DFT results

an AlGa2PAs2(100) slab (space group I-4m2) (film 5.9 angstroms in thickness) was studied in DFT-PBEsol, where its ionization potential equals 5.2 eV. A 2D sheet of CdI2-type HfSe2 (thickness 1 layer) was studied in r2SCAN+rVV10, where its ionization potential equals 5.8 eV. a hexagonal-diamond Ge(11-20) slab (space group P63/mmc) (4.1-Å-thick slab passivated with hydrogen) was studied in DFT-PBEsol, where its ionization potential equals 5.4 eV. Within DFT-PBEsol, a 2D sheet of Bi2BrCl5 (remark: doubtful) is found to have an ionization potential of 7.6 eV.